Calculated properties

formula & space group & system & functional & remark & result \\
\hline
rock-salt GaN co-doped with 6.25 at.% Mg and 2.08 at.% W (cation basis) & - & fully relaxed Ga44Mg3WN48 supercell, one special quasi-random structure & DFT (r2SCAN) & the same calculation in r2SCAN+rVV10 missed its lab check & energy referenced to the wurtzite polymorph 813.7 meV per formula unit \\
the gas-phase oxidative addition Rh(hfac)(CO)2 + SiH2Cl2 → Rh(SiH2Cl)(hfac)Cl(CO)2 & - & hfac: hexafluoroacetylacetonate & ωB97M-V//ωB97X-D3(BJ) & - & ratio of the Eckart tunneling-corrected to the uncorrected rate constant for the highest TS at 100 °C 1; ratio of the Eckart tunneling-corrected to the uncorrected rate constant for the highest TS at 200 °C 1; ratio of the Eckart tunneling-corrected to the uncorrected rate constant for the highest TS at 300 °C 1; ratio of the Eckart tunneling-corrected to the uncorrected rate constant for the highest TS at 400 °C 1 \\
α-Al2O3 & No. 167 & Mo(Al), charge 0, spin 3/2, about C3 symmetry, nucleus: Mo with 6 O at 2.03 to 2.08 Å, part of the defect and with the most spin & r2SCAN on HSE06 geometries & - & net spin within the atom's Voronoi cell 2.354 electrons \\
GaAlAs2 (P-4m2) with Se on 6.25% of the As sites (1.4×10²¹ cm⁻³) & - & ordered alloy, periodic array of neutral dopants, at the undoped r2SCAN lattice, no spin-orbit coupling & HSE06 on r2SCAN geometries & this method missed its lab check & Burstein–Moss shift ΔEBM (undoped host, rigid bands, same electron concentration) 0.486 eV; optical mass for the same number of electrons added to the frozen bands of the undoped host 0.356 m₀; rigid-band unscreened plasma energy of the pristine host at equal electron density 2.30 eV \\
reaction Ru(CH2CHCHCH2)(PhEt)* + O* → Ru(PhEt)* + CH2CHCHCH2O* on Ru(0001) & - & PhEt: ethylbenzene & harmonic transition-state theory on r2SCAN+rVV10//rev-vdW-DF2 & the same calculation in rev-vdW-DF2 missed its lab check on barriers; a bond is so stretched that an adsorbate may be little more than its pieces; the barrier may be far too high, as the path may not begin at the reactant's lowest pose; only an estimate, as no saddle converged & log10(kf/s⁻¹) at 200 °C, per site at unit coverages -9.8; log10(kf/s⁻¹) at 300 °C, per site at unit coverages -5.9; log10(kf/s⁻¹) at 400 °C, per site at unit coverages -3.2 \\
h-BN & No. 194 & Be(B)–N(B) complex, at the measured lattice, charge 0, spin 1/2, about Cs symmetry, nucleus: Be with 3 N at 1.53 to 1.59 Å, part of the defect, 2.55 Å from the atom with the most spin & hybrid DFT (HSE06) & - & ⁹Be hyperfine eigenvalue with the smallest magnitude 0.09 MHz; intermediate-magnitude principal ⁹Be hyperfine value 1.51 MHz; principal ⁹Be hyperfine coupling largest in magnitude 1.69 MHz \\
the reaction CH3NCHC(CH2)O* → CH3NCH* + CH2CO* on Ni/Si-terminated NiSi(010) (axes b < a < c) & - & - & harmonic transition-state theory on rev-vdW-DF2 & this method missed its lab check on barriers & log10(k1/s⁻¹), forward step, T = 200 °C 0.1; log10(k1/s⁻¹), forward step, T = 300 °C 2.4; log10(k1/s⁻¹), forward step, T = 400 °C 4.0; log10 of the site-normalized backward rate constant in s⁻¹ at unit coverages, 300 °C 1.5 \\
gas-phase dissociative ionization e⁻ + AsH(NMe2) → AsH + NMe2⁺ (rearranged) + 2 e⁻ & - & - & r2SCAN-D4//ωB97X-D3(BJ) & not checked against measurements & thermochemical onset at 0 K 8.21 eV \\
amorphous In-Ga-Zn oxide (In:Ga:Zn = 1:1:4) & - & Zn atom (with a share of the trapped electrons; neighbours O at 1.98, 2.04 and 2.07 Å; nearest metal Zn at 2.60 Å; 1.57 Å from the defect) at an O vacancy (charge 0; the missing O was bonded to 4 Zn; nearest metals Zn at 1.6 Å, Zn at 1.9 Å, Zn at 1.9 Å, Zn at 3.0 Å and In at 3.6 Å) & LAK ΔSCF on r2SCAN geometries & not checked against measurements; a learned potential made the glass & Zn 2p core-level shift (CLS) from the mean Zn binding energy in the pristine film -0.14 eV \\
amorphous oxide of Ga and Zn in the atomic ratio 5:1 & - & 102 O atoms, pristine, quenched model 4 & HSE06 on r2SCAN geometries & such values missed their lab check; a learned potential made the glass & average absolute nuclear quadrupole coupling constant C_Q of ¹⁷O across all sites 4.93 MHz; mean absolute ¹⁷O quadrupolar coupling constant C_Q over the 86 sites coordinated by 3 metal atoms 5.26 MHz; mean absolute ¹⁷O quadrupolar coupling constant C_Q over the 15 sites coordinated by 4 metal atoms 3.05 MHz \\
oxygen at an interstitial site near the junction of orthorhombic-phase Hf0.5Zr0.5O2(100) and amorphous SiO2 & - & 5.6 Å into the orthorhombic Hf0.5Zr0.5O2 from interface 2, bonded to 2 Hf + 1 O at charge 0, bonded to 2 Hf + 1 Zr at charge -2 & hybrid DFT (HSE06) & one site in one model; a metastable level; this method missed its lab check & ε(-1/-2) − E_VBM, a-SiO2 2.13 eV; (-1/-2) charge transition level below the CBM of amorphous SiO2 5.34 eV \\
non-crystalline In–Ga–Zn oxide with [In]:[Ga]:[Zn] = 1:2:1 & - & Zn atom (bonded to 4 O and 1 H; to 4 O without the defect; 2.20 Å from the defect) at an O vacancy holding two H (charge 0; as two H on metals; the missing O was bonded to 2 Ga and 1 Zn; nearest metals Ga at 1.7 Å, Zn at 2.6 Å, Ga at 2.6 Å, Ga at 3.1 Å and Ga at 3.1 Å) & DFT (r2SCAN) & such values missed their lab check; a learned potential made the glass; includes a lasting rearrangement of the glass; the sign means little, as η is near 1 & ⁶⁷Zn C_Q -33.5 MHz; quadrupolar asymmetry parameter ηQ 0.97 \\
amorphous In-Zn oxide (In:Zn = 5:1) & - & O atom (bonded to 3 In and 1 Zn; 3.07 Å from the defect) at an O vacancy holding two H (charge +2; as one H on metal and a hydroxyl; the missing O was bonded to 2 In and 1 Zn; nearest metals Zn at 1.9 Å, In at 2.3 Å, In at 2.5 Å, Zn at 2.7 Å and In at 3.4 Å) & DFT (r2SCAN) & not checked against measurements; a learned potential made the glass; without the cell's charged background, about 0.2 eV higher per unit of positive charge; with the core hole its sign may differ & initial-state contribution to the O 1s binding energy shift from the average over O atoms in the defect-free film 0.32 eV; initial-state O 1s core-level binding energy shift relative to the same atom in the defect-free structure 0.01 eV \\
non-crystalline In–Ga–Zn oxide with [In]:[Ga]:[Zn] = 3:2:1 & - & O atom (bonded to 1 In, 1 Ga and 1 Zn; 2.93 Å from the defect) at interstitial H (charge +1; as a hydroxyl; nearest metals Zn at 2.4 Å, In at 2.6 Å, Zn at 2.8 Å, Ga at 3.2 Å and Ga at 3.4 Å) & DFT (r2SCAN) & not checked against measurements; a learned potential made the glass; without the cell's charged background, about 0.2 eV higher per unit of positive charge; with the core hole its sign may differ & initial-state contribution to the O 1s binding energy shift from the average over O atoms in the defect-free film -0.16 eV; initial-state O 1s core-level binding energy shift relative to the same atom in the defect-free structure 0.21 eV \\
monoclinic HfO2 & No. 14 & Ba(Hf)–Cu(i) complex, charge 0, spin 1/2, about C1 symmetry, nucleus: Ba with 7 O at 2.35 to 2.62 Å, part of the defect, 3.13 Å from the atom with the most spin & r2SCAN on HSE06 geometries & the isotropic part lacks core polarization & isotropic ¹³⁷Ba hyperfine coupling a -4.00 MHz; anisotropic ¹³⁷Ba hyperfine parameter b (A∥ = a + 2b) 0.44 MHz \\
tetragonal TiSrO3 & - & V(Sr), μ_tot(q = -1) = 1 μB, μ_tot(q = -2) = 0 μB & HISS & one charge is never the lowest (negative U); depends on the cell's size; may include a distortion of the host itself; such values missed their lab check & vertical emission energy for radiative electron capture at charge state -1 1.69 eV; vertical valence-band-to-defect transition energy, initial charge -1 2.37 eV \\
H interstitial in amorphous Sn-Zn-O (Sn:Zn = 1:2) & - & simulation cell of 154 atoms, sample ID 4 & HSE06 (relaxed in HSE06) + transition-state theory with r2SCAN prefactors & a learned potential made the glass; the activation energy is too high, to judge by measurements on In-Ga-Zn oxides & Ea of defect diffusion in charge state +1, 100–400 °C 1.01 eV; log10 D0 (cm²/s), q = +1, 100–400 °C -2.2 \\
reaction Al(N(CH3)2)(C2H5)2* → Al(N(CH3)2)(C2H5)* + C2H5* on Al-terminated D023-ZrAl3(110) & - & - & harmonic transition-state theory on RPBE//rev-vdW-DF2 & - & log10(k1/s⁻¹), forward step, T = 200 °C 12.8; log10(k1/s⁻¹), forward step, T = 300 °C 13.0; log10(k1/s⁻¹), forward step, T = 400 °C 13.1; log10 of the site-normalized backward rate constant in s⁻¹ at unit coverages, 300 °C 7.9; log10 of the reaction probability per incident gas molecule at 300 °C -1.8 \\
near-interfacial C DB (three back bonds to Si) with added Cl in a stack of Al2O3 on (0001)-face 4H-SiC & - & 1.0 Å from the Al2O3/4H-SiC(000-1) C-face interface (interface 2), on the 4H-SiC side & DFT (r2SCAN) & one site in one model; shallow levels aren't counted; a lower structure may be missing; includes a wider rearrangement of the stack; involves a charge that breaks a bond of the interface's own; the carrier is trapped on other atoms nearby & thermodynamically stable charge state with EF at the 4H-SiC valence band maximum 0.00 e; equilibrium charge state at EF = EC in 4H-SiC -2 e \\
Al(N(CH3)2)3 adsorbed on Al/Cu-terminated η2-CuAl(001) (axes b < c < a) & - & - & rev-vdW-DF2 & this method missed its lab check on binding energies & Gibbs adsorption energy within the harmonic approximation at 200 °C and 10 Pa -1.52 eV; Gibbs adsorption energy within the harmonic approximation at 300 °C and 10 Pa -1.22 eV; Gibbs adsorption energy within the harmonic approximation at 400 °C and 10 Pa -0.92 eV \\
monoclinic ZrO2 & - & Au(Zr), total magnetic moment 1 μB for q = -2 and 0 μB for q = -3, metastable configuration at q = -2 & DD-r2SCAN & it has rearranged away from the named sites; such values missed their lab check & reorganization energy in charge state -2, from the optimized geometry of charge state -3 1.72 eV; reorganization energy in charge state -3, from the optimized geometry of charge state -2 1.72 eV \\
wz-ZnO with a cation-site Be concentration of 8.33% & - & (0001) film, +3% epitaxial strain, one Zn44Be4O48 SQS supercell, single-domain state & DFT (PBEsol) & not checked against measurements & piezoelectric stress coefficient e33 1.69 C m⁻²; piezoelectric stress coefficient e31 -0.37 C m⁻²; piezoelectric stress coefficient e15 -0.36 C m⁻²; effective piezoelectric stress coefficient e31,f of a clamped film -1.34 C m⁻² \\
amorphous oxide of In and Zn in the atomic ratio 1:3 & - & O atom (bonded to 2 In and 2 Zn at 1.97 to 2.34 Å), pristine, quenched model 5 & HSE06 on r2SCAN geometries & such values missed their lab check; a learned potential made the glass & electric quadrupole coupling constant C_Q of the O-17 nucleus -2.13 MHz \\
InGaZnO4 (amorphous) & - & reaction In-O + H2 → In-H + H-O of one molecule with one In-O bond, bond length 2.18 Å (representative site), attacked In bonded to 5 O, leaving O bonded to 1 Ga, 1 Zn and 1 In, angles to the bond 114° and 126° & PBE0-D3(BJ) on r2SCAN+rVV10 geometries & a learned potential made the glass & theoretical HOMO–LUMO gap at Γ of the initial molecule-free cell 3.24 eV; theoretical Γ–Γ gap of the periodic cell at the reactant-complex geometry 3.36 eV \\
wurtzite GaN & No. 186 & Mn(Ga)–Li(i) complex, charge 0, spin 5/2, about Cs symmetry, nucleus: Mn with 4 N at 1.99 to 2.15 Å and 1 Li at 2.31 Å, part of the defect and with the most spin & PBEsol on HSE06 geometries & not checked against measurements & manganese-55 quadrupolar coupling constant -39.9 MHz \\
WN (tungsten nitride) & No. 221 & iron diffusing interstitially & RPBE on r2SCAN geometries & - & Fe magnetic moment at the saddle point 0.41 μB \\
zincite (ZnO) & - & Ir(Zn), charge 0, spin 3/2, about C3v symmetry, nucleus: Zn with 4 O at 1.97 Å, 3.31 Å from the atom with the most spin, mean of 3 alike & hybrid DFT (HSE06) & - & ⁶⁷Zn quadrupolar coupling constant CQ 3.78 MHz; electric field gradient asymmetry parameter 0.04; net spin within the atom's Voronoi cell 0.004 electrons; d-orbital spin population in the atom's PAW sphere 0.002 electrons \\
amorphous oxide of Ga and Zn in the atomic ratio 1:1 & - & O atom (bonded to 1 Ga and 3 Zn at 1.87 to 2.12 Å), pristine, quenched model 8 & HSE06 on r2SCAN geometries & such values missed their lab check; a learned potential made the glass & electric quadrupole coupling constant C_Q of the O-17 nucleus 2.50 MHz \\
O vacancy with added N near the amorphous ZrO2/amorphous Al2O3 interface & - & 0.1 Å into the a-Al2O3 from interface 1 & DFT (r2SCAN) & one site in one model; includes a wider rearrangement of the stack; the same calculation in HSE06 missed its lab check & ε(+1/-1) − E_VBM, a-ZrO2 1.65 eV \\
Zr monomer on Cu(110) & - & - & RPBE & the same calculation in r2SCAN+rVV10 missed its lab check on barriers; the adatom is metastable, as it's lower once it enters or rearranges the surface & surface migration energy by the hopping mechanism, easiest direction 0.033 eV; adatom migration barrier for hopping in the second most favourable direction 1.749 eV; exchange diffusion barrier with a surface atom 0.022 eV \\
monolayer boron phosphide on a polar monolayer of CuInP2Se6 & - & 2×2 on 1×1 cells, the polar layer strained to fit, the polar layer's dipole towards boron phosphide, which lies on its side with the Cu & r2SCAN+rVV10 & not checked against measurements & interlayer binding energy per unit area 15.55 meV/Å^2; vdW gap d_vdW (atomic plane to atomic plane) 3.650 Å; change in electrostatic potential from the vacuum below to the vacuum above 0.457 V; electron transfer from the polar layer to boron phosphide -3.80 ×10¹² cm⁻² \\
ordered Hf0.5Zr0.5O2 & No. 7 & Sc(Hf)–Sr(Hf) complex, polar orthorhombic phase, Hf and Zr in alternate (001) planes, charge 0, spin 1/2, about C1 symmetry, nucleus: Sc with 7 O at 2.02 to 2.27 Å, part of the defect, 3.75 Å from the atom with the most spin & PBEsol on HSE06 geometries & not checked against measurements; a lower, rearranged state exists & e²qQ/h of ⁴⁵Sc 19.9 MHz \\